Crystal, Space group, Case, Functional, Remark, Result
α-cristobalite SiO2(101) with 4.9 single silanols per nm², -, "band of the O-H stretch of hydrogen-bonded OH bonded to Si (one mode per cell) at the reacting site before the step O-Hf(OMe)3* → O-HfH(OMe)2* + H2C=O (earlier: Hf(OMe)4 monomer binds at O-H and loses OMe as MeOH), 1.6 nm² cell", DFT-PBEsol, not checked against measurements, I_IR per cell (E ⊥ surface) 270 km/mol
Ir(111)-(2×2) with 0.25 ML of O in fcc sites, -, "Ti atom (in I3Ti; bonded to 3 I, and to O and 2 Ir of the surface) of reacted TiI4 (split into I3Ti (on Ir and O) and I (on Ir)), areal coverage of 0.98 per square nanometer", r²SCAN on r²SCAN+rVV10 geometries, other products may be lower, "net Bader charge of the titanium atom in the ground state 1.80 e; QTAIM charge of Ti in the presence of the core hole, including the hole's charge 1.46 e; core-hole-induced increase in the adsorbate's Bader electron count (overestimates CT) 1.16"
bare monoclinic HfO2(-111), -, "Cl atom (bonded to Mo, and to Hf of the surface; Cl-Mo 2.69 Å, Cl-surface Hf 2.54 Å) of intact adsorbed MoOCl4, coverage 0.76 per nm²", HSE06 ΔSCF on r²SCAN+rVV10 geometries, "its lab check passed, but had no case like this", binding energy E_b of the chlorine 2p3/2 level with respect to the vacuum level of the surface without adsorbates (calibrated to one measured line) 203.54 eV
cubic InP, "F-43m, #216", "niobium on the indium site, spin-polarized, total moment 0 μB at charge state +2 and 1 μB at charge state +1", DFT-r2SCAN, this method missed its lab check, (2+/+) thermodynamic transition level above the valence band edge 0.16 eV; (2+/+) thermodynamic transition level below the conduction band edge 0.87 eV
a 7-layer stack of WS2 in AbA BcB CaC AbA BcB CaC AbA stacking, -, "sites lettered from the bottom, anions in capitals", optB86b-vdW, not checked against measurements; this method probably binds layers somewhat too strongly, interlayer binding energy per unit area per interface 25.16 meV/Å^2
HfSiO4, I41/amd, "Fe on Hf's site, in its lowest form at each charge", DFT-HSE06, the spin is unsure; not checked against measurements, (0/-) thermodynamic transition level above the valence band edge 0.64 eV; pressure coefficient of ε(0/-1) − E_V -3 meV/GPa; linear pressure coefficient of E_CBM − ε(0/-1) 28 meV/GPa
reaction SiH₃Cl* → SiH₃* + Cl* on Si-terminated MnP-type RhSi(011) (axes b < a < c) precovered with 10.1 F per nm², -, periodic surface cell of 1.58 square nanometres, r²SCAN+rVV10//rev-vdW-DF2, "the same calculation in rev-vdW-DF2 missed its lab check on clean surfaces' barriers; the layer has a lower arrangement that the search missed; the barrier may be too high, as the path starts above the reactants' lowest state; the surface itself rearranges; counts from the reactant's rearranged layer; the top may be too high, as its layer is in a higher form than the reactant's; may include a further rebuilding of the surface; a lower path, on which other bonds change too, may exist; DFT didn't follow the whole path", TS energy vs. gas-phase reactant 2.82 eV
4H-SiC, -, "vacancy–hydrogen complex (v_Si–Hᵢ), most favourable atomic arrangement for each defect charge", DD-r²SCAN, the spin is unsure; not checked against measurements, (0/-) thermodynamic transition level above the valence band edge 1.64 eV; pressure coefficient of ε(0/-1) − E_V -6 meV/GPa; linear pressure coefficient of E_CBM − ε(0/-1) 9 meV/GPa
a-GaZnO (Ga:Zn = 1:1), -, "Ga atom (neighbours O at 1.83, 1.84, 1.86 and 1.95 Å; nearest metal Zn at 2.77 Å; 4.62 Å from the defect) at an O vacancy holding one H (charge 0; as H on metal; the missing O was bonded to 1 Ga and 2 Zn; nearest metals Ga at 1.7 Å, Zn at 2.0 Å, Zn at 2.1 Å, Ga at 2.9 Å and Zn at 3.3 Å)", LAK on r²SCAN geometries, a learned potential made the glass; it may ionize in a larger cell; this form is never the stable one in HSE06, local s spin magnetization inside the PAW sphere 0.004 electrons; p component of the local spin magnetization in the PAW sphere 0.002 electrons; n_d↑ − n_d↓ in the atom's PAW sphere 0.000 electrons
Ta₂N, "P-31m, #162", "Na solute, Δμ_i ≤ 0 and vacancy E_f ≥ 0 as the only bounds on the rich limits, no limits from other compounds", optB86b-vdW on r²SCAN geometries, the same calculation in r2SCAN missed its lab check, "equilibrium activation energy for diffusion by the Ta vacancy mechanism, relative to its most stable site (Ta-rich limit) 6.35 eV; activation energy for Ta-vacancy-mediated diffusion at equilibrium under N-rich conditions, referenced to the most stable site 4.80 eV"
diamond-cubic Ge, "Fd-3m, #227", "arsenic–vacancy pair (As_Ge–v_Ge), at the measured lattice, charge -2, spin 1/2, about Cs symmetry, nucleus: Ge with 3 Ge at 2.48 to 2.53 Å, with the most spin, mean of 2 alike", PBEsol on HSE06 geometries, probably depends on the cell's size; sensitive to the k-mesh; the isotropic part lacks core polarization, isotropic ⁷³Ge hyperfine constant -119 MHz; b(⁷³Ge) (hyperfine tensor with A∥ = a + 2b) -4.20 MHz
AlF_ads + H_ads → Al_ads + HF_ads on the (111) surface of platinum, -, -, harmonic transition-state theory on rev-vdW-DF2, "this method missed its lab check on barriers; no saddle, and the path may rise further", "log10 k_fwd (s⁻¹ per site, unit coverages) at 200 °C -10.6; log10 k_fwd (s⁻¹ per site, unit coverages) at 300 °C -6.0; log10 k_fwd (s⁻¹ per site, unit coverages) at 400 °C -2.7; log10 of the backward rate constant in site⁻¹ s⁻¹ at 300 °C and unit coverages 13.1"
hydroxylated α-Al₂O₃(0001) slab with a terminal OH density of 5.1 nm⁻² and a bridging OH density of 5.1 nm⁻², -, "etch step *Al + *OH + HBr(g) → *Al-Br + H2O(g) (HBr turning OH into H2O), lateral cell size: 1.37 nm²", transition-state theory on RPBE//r²SCAN+rVV10, not checked against measurements; a barrierless path may exist; a higher saddle may lie on the way; other bonds change too; the products lie above the transition state; the saddle covers only a later part of the step, "log₁₀ k at 25 °C (barrier crossing from the start of the path, k in s⁻¹) 9.1; log₁₀ k at 250 °C (barrier crossing from the start of the path, k in s⁻¹) 10.5"
bare Cu(111), -, "surface Cu atom (bonded to 9 Cu, and to Cl of the adsorbate; 0.1 Å above the adsorbate-free surface's top heavy atom) beside intact adsorbed CH3Cl, coverage 1.14 per nm²", r²SCAN ΔSCF on r²SCAN+rVV10 geometries, -, "E_B(Cu 2p3/2) (E_F = 0, calibrated to one experimental line) 932.57 eV; Cu 2p3/2 binding energy shift relative to the substrate peak -0.23 eV; initial-state component of the Cu 2p3/2 binding energy shift with respect to the substrate line -0.28 eV; ΔBE_final(Cu 2p3/2) vs. substrate peak 0.05 eV"
gaseous CCl2BrI, -, name: bromodichloroiodomethane, G0W0@ωB97X-D3(BJ)//ωB97X-D3(BJ), not checked against measurements, "IE of occupied level 10, numbered from the top with degenerate levels merged 22.6 eV; IE of occupied level 11, numbered from the top with degenerate levels merged 25.2 eV; IE of occupied level 12, numbered from the top with degenerate levels merged 26.0 eV; IE of occupied level 13, numbered from the top with degenerate levels merged 28.6 eV"
Mo(100) slab with a single Hf-for-Mo substitution at 3.0 Å depth, -, -, r²SCAN+rVV10 on rescaled rev-vdW-DF2 geometries, the same calculation in rev-vdW-DF2 missed its lab check on pure metals, "substitutional energy of Hf at the Mo site (μ_Hf and μ_Mo from the pure solids) -0.48 eV; solute segregation energy (zero at the corresponding site 4.6 Å deep, negative where this site is more stable) -0.43 eV"